Computed values

gaseous CH2NMe2 (name: dimethylaminomethyl radical) was studied in ωB97M-V without VV10//ωB97X-D3(BJ) (remark: not checked against measurements), where its mean static electronic polarizability equals 8.12 Å³.
the gas-phase reaction SiBr2 → SiBr + Br was studied in a collision-limit estimate on ωB97M(2)//PBE0-D3(BJ) (remark: not checked against measurements), where its log10 of an upper bound on the high-pressure rate constant in s⁻¹ (200 °C) equals -24.2, its log10 of an upper bound on the high-pressure rate constant in s⁻¹ (300 °C) equals -17.2 and its log10 of an upper bound on the high-pressure rate constant in s⁻¹ (400 °C) equals -12.3.
A C atom (bonded to 2 H and 2 C; one of 2 alike) of intact adsorbed BuSH on bare CoSi$_{2}$(111) slab whose topmost trilayer is Si–Co–Si (coverage 0.91 per nm²) was studied in r2SCAN ΔSCF on r2SCAN+rVV10 geometries (remark: not checked against measurements), where its initial-state part of the C 1s shift (relative to C bonded to 2 H and 2 C in gaseous BuSH, 1.52 and 1.53 Å from its heavy neighbours, after adding the adsorbate-free surface's work function) equals 0.87 eV.
A Ru$_{Ti}$ center in TiB$_{2}$ (P6/mmm) was studied in r²SCAN, where its Bader charge of Ru equals 0.27 e, its magnetic moment of Ru equals 0.0 μB, its relaxation volume equals -0.2 Å³, its shortest Ru-B distance equals 2.39 Å and its shortest Ru-Ti distance equals 3.03 Å.
Within LDA, non-polar orthorhombic (Pbcn) HfO2 (clamped to the polar phase's (011) plane at +3% biaxial strain, in its own lowest orientation) (remark: not checked against measurements) is found to have an energy relative to the polar Pca21 film of 99.4 meV per formula unit.
Within r2SCAN+rVV10//rev-vdW-DF2, Mo(OH)Cl$_{3}$(ads) → MoCl$_{3}$(ads) + OH(ads) on Mo(110) (remark: the same calculation in rev-vdW-DF2 missed its lab check; the path may rise further; only an estimate, as no saddle converged; further bonds break past the saddle; the top lies below the separated reactants or products) is found to have an activation barrier from the adsorbed reactant of 0.32 eV.
Au_5 on clean MgO(100) (unreacted with the surface) was studied in r2SCAN+rVV10 (remark: this method missed its lab check; the program warned about an electronic state; the flat form isn't level), where its energy of the heaped or upright form less the flat-lying form equals -0.21 eV.
Within B2GP-PLYP-D3(BJ)//ωB97X-D3(BJ), gaseous WBr⁻ (quintet, anion of: tungsten monobromide) (remark: a ground state's spin is unsure) is found to have an electronic energy of the septet relative to the quintet of 0.29 eV.
Within HSE06, the (H$_{i}$ + O$_{C}$) complex in 4H-SiC (in its lowest form at each charge) (remark: its two charges lie on unlike sites or axes; not checked against measurements) is found to have a transition level above valence band (+1/-1) of 2.93 eV, a pressure coefficient of the transition level's height above the valence band (+1/-1) of 5 meV/GPa and a pressure coefficient of the transition level's depth below the conduction band (+1/-1) of -2 meV/GPa.
Within optB88-vdW//r2SCAN+rVV10, the reaction O-H* + Ru(tmm)(CO)3 → O-Ru(CO)3(tmm·H)* (Ru(tmm)(CO)3 = tricarbonyl(trimethylenemethane)ruthenium) at a full inhibitor layer of pivalic acid (bound by tBuCOOH + OH* → C5H9O2* + H2O; 2.8 per nm²) on a-SiO$_{2}$ with a surface OH coverage of 4.1 per nm² (1.45 nm² cell) (remark: not checked against measurements; one patch of a glass that a learned potential made; the slab has a lower form) is found to have a transition-state energy (relative to the separated reactants) of 1.36 eV, an activation barrier (from the adsorbed state) of 2.25 eV, a shift of the transition-state energy by the inhibitor (inhibited less uninhibited surface, each at its best site) of 1.46 eV and a reaction energy (from the separated reactants to the adsorbed products) of 0.13 eV.
Within r²SCAN, a Ga atom (bonded to 4 O; 3.20 Å from the defect) at an O vacancy holding one H (charge +1; as H on metal; the missing O was bonded to 2 In, 1 Ga and 1 Zn; nearest metals In at 2.1 Å, Zn at 2.2 Å, Ga at 2.2 Å, In at 2.8 Å and Ga at 3.3 Å) in InGaZnO$_{4}$ (amorphous, quench rate = 3 K/ps) (remark: such values missed their lab check; a learned potential made the glass; includes a lasting rearrangement of the glass; the sign means little, as η is near 1) is found to have a quadrupole coupling C_Q of ⁷¹Ga of 22.1 MHz and a field-gradient asymmetry η of 0.96.
H$_{2}$SO$_{4}$-promoted Si–N hydrolysis of the silicon nitride model cluster Si(NHSiH$_{3}$)$_{2}$F-NHSiH$_{3}$ in water (3 further explicit waters, etchant at 1 mol/L, its parts already together, associative path) was studied in PBE0-D3(BJ)/SMD//B3LYP-D4 (remark: this method missed its lab check), where its Gibbs energy of the sixth transition state relative to the separated reactants (Si-N breaks, 25 °C) equals 21.2 kJ/mol and its Gibbs energy of the product complex relative to the separated reactants (25 °C) equals -33.6 kJ/mol.
Interstitial Ni in cubic BAs (F-43m) (neutral, 1e20 defects/cm³) was studied in PBEsol (partly with r2SCAN force constants) + T-matrix and Boltzmann transport (remark: the same calculation in r2SCAN missed its lab check), where its lattice thermal conductivity at 300 K (free paths limited by boundaries to 20 nm) equals 20.8 W/(m K), its lattice thermal conductivity at 300 K (free paths limited by boundaries to 100 nm) equals 64.4 W/(m K) and its lattice thermal conductivity at 300 K (free paths limited by boundaries to 1000 nm) equals 139 W/(m K).
The reaction N-H* + N-SiH2Cl* → (N)2SiH2* + HCl (later ligand exchange; following N-H* + SiH2Cl2 → N-SiH2Cl* + HCl; the grafted Si is bonded to one NH of the surface) on β-Si$_{3}$N$_{4}$(0001) substrate with reactive-site densities of 6.0 NH$_{2}$/nm² and 6.0 NH/nm² (1.50 nm² cell) was studied in rev-vdW-DF2//r2SCAN+rVV10 (remark: r2SCAN+rVV10 missed its lab check on barriers; may be largely strain; other bonds change too), where its reverse barrier (from the adsorbed products) equals 0.80 eV and its overall barrier (largest rise from any state to a later one, desorption included) equals 1.82 eV.
Within r2SCAN-D4//ωB97X-D3(BJ), the gas-phase dissociative ionization e⁻ + WCl5(NHMe) → WCl5⁺ + NHMe + 2 e⁻ (remark: not checked against measurements) is found to have a thermochemical threshold energy at 0 K of 10.65 eV.
gas-phase SiH$_{2}$Cl$_{2}$ activation by RhH(CO)$_{3}$ through oxidative addition to yield RhH(SiH$_{2}$Cl)Cl(CO)$_{3}$ was studied in r2SCAN-D4//ωB97X-D3(BJ) (remark: the same calculation in ωB97M-V missed its lab check on activation energies), where its activation enthalpy at 298 K (from separated reactants, singlet path) equals 49.5 kJ/mol.
The reaction B-O + HCl → B-Cl + H-O of one molecule with one B-O bond in borophosphosilicate glass with three B and two P to 14 Si (modelled as Si28B6P4O75) (at one 1.37 Å bond picked for a low transition state, with the attacked B bonded to 3 O, and the leaving O to 1 B and 1 Si at an angle of 127° to the bond) was studied in r2SCAN on r2SCAN+rVV10 geometries (remark: not checked against measurements; the glass is a bond-switching model), where its energy of the molecule beside the bond before it reacts (relative to the free gas and the empty glass) equals 0.03 eV.
the gas-phase ion-pair formation e⁻ + Mg(OH)(OMe) → Mg(OMe)⁺ + OH⁻ + e⁻ was studied in B2GP-PLYP-D3(BJ)//ωB97X-D3(BJ) (remark: not checked against measurements), where its thermochemical threshold energy at 0 K equals 10.25 eV.
Within RPBE//rev-vdW-DF2, the splitting of an adsorbed H$_{2}$ molecule into 2 H adatoms on Cl-precovered Rh(111), Cl coverage 7.0 nm⁻² (1.01 nm² cell) (remark: not checked against measurements) is found to have a reaction energy (each species adsorbed separately) of -0.20 eV.
Within r²SCAN, an O$_{i}$ center in Ag (Fm$\bar{3}$m) (under 1 bar of O2, if no compound forms) (remark: this method missed its lab check on heats of solution) is found to have a log10 of the solubility in O atoms per host atom (100 °C) of -5.6, a log10 of the solubility in O atoms per host atom (400 °C) of -5.0 and a log10 of the solubility in O atoms per host atom (800 °C) of -4.7.
Within binary-encounter-Bethe (BEB) theory on Hartree-Fock orbitals with an ωB97M-V threshold, gaseous triazole (name: 1,2,4-triazole) (remark: not checked against measurements) is found to have a total electron-impact ionization cross section at 100 eV of 8.73 Å², a total electron-impact ionization cross section at 200 eV of 7.23 Å², a total electron-impact ionization cross section at 500 eV of 4.38 Å² and a total electron-impact ionization cross section at 1000 eV of 2.69 Å².
An O atom (bonded to 1 In, 1 Ga and 1 Zn; 3.76 Å from the defect) at an O vacancy holding one H (charge +1; as H on metal; the missing O was bonded to 2 In, 1 Ga and 1 Zn; nearest metals In at 2.1 Å, In at 2.2 Å, Ga at 2.2 Å, Zn at 2.6 Å and Zn at 3.6 Å) in In-Ga-Zn oxide (amorphous, 1:3:2 metal atomic ratio) was studied in r²SCAN (remark: such values missed their lab check; a learned potential made the glass), where its quadrupole coupling C_Q of ¹⁷O equals 5.26 MHz and its field-gradient asymmetry η equals 0.29.
An O atom (bonded to 3 In and 1 Ga at 1.87 to 2.26 Å) in amorphous In-Ga-O with In:Ga = 2:1 (defect-free, quenched sample 1) was studied in r²SCAN (remark: such values missed their lab check; a learned potential made the glass), where its quadrupole coupling C_Q of ¹⁷O equals -2.93 MHz and its field-gradient asymmetry η equals 0.47.
Within scalar-relativistic r2SCAN, a neutral Fe atom interacting with a neutral Nb atom in vacuum (lowest electronic state found, spin-unrestricted) is found to have a net number of unpaired spins (0.6 Å apart) of 3, a net number of unpaired spins (0.7 Å apart) of 1, a net number of unpaired spins (0.8 Å apart) of 1, a net number of unpaired spins (0.9 Å apart) of 1, a net number of unpaired spins (1 Å apart) of 1 and a net number of unpaired spins (1.3 Å apart) of 1.
Within r2SCAN ΔSCF, the (v$_{O}$ + Ge$_{Zr}$) complex in monoclinic ZrO$_{2}$ (P2$_{1}$/c) (charge +2, on the O site with 3 Zr at 2.05 to 2.16 Å, atom: O with 1 Ge at 1.85 Å and 3 Zr at 2.19 to 2.71 Å, 1.8 Å from the defect) (remark: such values missed their lab check) is found to have a core-level O 1s binding-energy shift (relative to the same site in the perfect crystal) of 1.01 eV, a core-level O 1s binding-energy shift (relative to the mean over O's sites in the perfect crystal) of 1.23 eV, an initial-state part of the O 1s shift (relative to the same site in the perfect crystal) of 1.07 eV and a final-state (screening) part of the O 1s shift (relative to the same site in the perfect crystal) of -0.06 eV.
a neutral K atom interacting with a neutral Ge atom in vacuum (lowest electronic state found, spin-unrestricted) was studied in scalar-relativistic PBE0 (remark: unlike r2SCAN's), where its net number of unpaired spins (0.3 Å apart) equals 1.
Within DD-PBE0 on HSE06 geometries, P on Si's site in Si2N2O (Cmc21) (charge 0, spin 1/2, about C1 symmetry) (remark: this charge is never the stable one) is found to have a net spin on all the N atoms of 0.30 electrons, a net spin on all the O atoms of 0.19 electrons, a net spin on all the P atoms of 0.47 electrons and a net spin on all the Si atoms of 0.05 electrons.
a single N-for-O substitution in an amorphous oxide with cation composition In:Ga:Zn = 4:1:1 (charge +1, as N bonded to an O, with O bonded to In at 2.16 Å, Zn at 2.21 Å, In at 2.27 Å, and N bonded to Ga at 1.95 Å, In at 2.15 Å, In at 2.32 Å) was studied in r²SCAN (remark: a learned potential made the glass), where its O-N bond length equals 1.519 Å, its highest harmonic wavenumber of the defect's atoms, with the host held equals 802 cm-1, its Bader charge of that O equals -0.89 e and its Bader charge of that N equals -0.90 e.
The removal of one surface atom as AlF(g) on F/Al(110) with 1.1 F atoms nm⁻² adsorbed on the originally clean surface (0.90 nm² cell) was studied in RPBE//r2SCAN+rVV10 (remark: not checked against measurements; an upper bound), where its removal energy (at the easiest site found, with any ligands taken from the surface) equals 1.64 eV.
An O atom (neighbours Ga at 1.80 Å (which has 4 O), Ga at 1.88 Å (4 O), In at 2.13 Å (5 O); 1.42 Å from the defect) at an O vacancy (charge +2; the missing O was bonded to 1 In and 2 Ga; nearest metals Ga at 1.7 Å, Ga at 1.9 Å, In at 2.2 Å, In at 3.2 Å and Ga at 3.5 Å) in amorphous In-Ga oxide (In:Ga = 1:2) was studied in r²SCAN (remark: such values missed their lab check; a learned potential made the glass), where its quadrupole coupling C_Q of ¹⁷O equals 5.70 MHz and its field-gradient asymmetry η equals 0.21.
Within ωB97M-V/SMD//B3LYP-D4 with 12 explicit outer waters, the aqueous-phase conversion of [Bi(H$_{2}$O)$_{8}$]³⁺ to [Bi(C$_{2}$H$_{5}$NO$_{2}$)(OH)(H$_{2}$O)$_{3}$]²⁺ by uptake of C$_{2}$H$_{4}$NO$_{2}$⁻ and loss of 4 H$_{2}$O (ligand, in any protonation state: glycinate) (remark: this method missed its lab check; the method's mean absolute error on like measurements is 1.8 log units) is found to have a log10 of the binding constant at 25 °C of 9.2 and a standard Gibbs energy of reaction at 25 °C of -52.5 kJ/mol.
the gas-phase reaction CoCp(CO) + SiH3NHSiH3 → CoH(N(SiH3)2)Cp(CO) (second reactant: a molecular model of an imide bridge; surface modeled: silicon nitride) was studied in ωB97X-D3(BJ), where its activation entropy at 298 K and 1 bar (from separated reactants, triplet path) equals -178.3 J/(mol K) and its zero-point contribution to the activation enthalpy (from separated reactants, triplet path) equals -10.0 kJ/mol.